Compound; Space group; Method; Hole mass along the a-axis [m₀]; Hole effective mass along the b axis [m₀]
C9H13N3O5; P2_1; r²SCAN+rVV10; 8.9; 18